DFT results

We ran GGA-PBEsol on BaIr2Ru (R3m) (remark: without LO-TO splitting) and found that its maximum zone-center phonon frequency (no LO-TO splitting) is 190 cm⁻¹.